Calculated properties

We ran ωB97M-V//ωB97X-D3(BJ) on the gas-phase dissociative ionization e⁻ + GaH2(SMe) → GaH(SMe)⁺ + H + 2 e⁻ (remark: not checked against measurements) and found that its thermochemical threshold energy at 0 K is 10.19 eV.
When the gas-phase dissociative electron attachment e⁻ + Si(SiCl3) → Si⁻ + SiCl3 is calculated with B2GP-PLYP-D3(BJ)//ωB97X-D3(BJ) (remark: not checked against measurements), the thermochemical threshold energy at 0 K is 1.44 eV.
When the gas-phase dissociative electron attachment e⁻ + RhMe(CO) → Rh(CO) + CH3⁻ is calculated with CCSD(T)//ωB97X-D3(BJ) (remark: not checked against measurements; some of this molecule's thresholds have a large triples correction), the thermochemical threshold energy at 0 K is 2.35 eV.
When the polar dissociation of an isolated Ir(CO)₃(NO) molecule to Ir(CO)₂(NO)⁻ and CO⁺ by electron impact is calculated with r2SCAN-D4//ωB97X-D3(BJ) (remark: not checked against measurements), the thermochemical threshold energy at 0 K is 13.11 eV.
We ran B2GP-PLYP-D3(BJ)//ωB97X-D3(BJ) on the gas-phase dissociative ionization e⁻ + ZnH(NEt2) → Zn(NEt2) + H⁺ + 2 e⁻ (remark: not checked against measurements) and found that its thermochemical threshold energy at 0 K is 17.01 eV.
When the gas-phase dissociative electron attachment e⁻ + TiOCl → TiCl⁻ + O is calculated with PBE0-D3(BJ)//ωB97X-D3(BJ) (remark: not checked against measurements), the thermochemical threshold energy at 0 K is 5.76 eV.
We ran CCSD(T)//ωB97X-D3(BJ) on the gas-phase dissociative electron attachment e⁻ + RhH(CO)3 → RhH(CO)2⁻ + CO (remark: not checked against measurements) and found that its thermochemical threshold energy at 0 K is 0.19 eV.
When the AsO(OH)⁺ + OH⁻ channel in the electron-impact ion-pair dissociation of gas-phase AsO(OH)₂ is calculated with r2SCAN-D4//ωB97X-D3(BJ) (remark: not checked against measurements), the thermochemical threshold energy at 0 K is 10.49 eV.
We ran CCSD(T)//ωB97X-D3(BJ) on dissociative electron capture by gaseous GeCl₂Br₂ to give GeCl₂Br⁻ and atomic bromine (remark: not checked against measurements) and found that its thermochemical threshold energy at 0 K is -0.68 eV.
We ran PBE0-D3(BJ)//ωB97X-D3(BJ) on the gas-phase dissociative electron attachment e⁻ + SiHMe(OEt) → SiH(OEt)⁻ + CH3 (remark: not checked against measurements) and found that its thermochemical threshold energy at 0 K is 1.89 eV.
When the gas-phase ion-pair dissociation e⁻ + TiCl₃(NSi₂H₆) → TiCl₂(NSi₂H₆)⁺ (rearranged) + Cl⁻ + e⁻ is calculated with B2GP-PLYP-D3(BJ)//ωB97X-D3(BJ) (remark: not checked against measurements), the thermochemical threshold energy at 0 K is 7.82 eV.
We ran CCSD(T)//ωB97X-D3(BJ) on dissociative electron capture by gaseous SeO₂F₂ to give SeOF₂⁻ and atomic oxygen (remark: not checked against measurements) and found that its thermochemical threshold energy at 0 K is 0.39 eV.
When the gas-phase dissociative ionization e⁻ + Zn(allyl)Me → ZnMe⁺ + allyl + 2 e⁻ is calculated with ωB97M-V//ωB97X-D3(BJ) (remark: not checked against measurements), the thermochemical threshold energy at 0 K is 9.70 eV.
We ran r2SCAN-D4//ωB97X-D3(BJ) on dissociative electron capture by gaseous GaCl₂(NH₂) to form the GaCl₂⁻ anion and neutral NH₂ (remark: not checked against measurements) and found that its thermochemical threshold energy at 0 K is 0.52 eV.
When the gas-phase dissociative electron attachment e⁻ + WCp(CO)2 → W(CO)2⁻ + Cp is calculated with ωB97M-V//ωB97X-D3(BJ) (remark: not checked against measurements; a ground state's spin is unsure; spin-contaminated), the thermochemical threshold energy at 0 K is 3.49 eV.
When the gas-phase EI fragmentation pathway Cr(CO)₃ + e⁻ → [Cr(CO)₂]⁺ + CO + 2e⁻ is calculated with PBE0-D3(BJ)//ωB97X-D3(BJ) (remark: not checked against measurements; a ground state's spin is unsure), the thermochemical threshold energy at 0 K is 7.02 eV.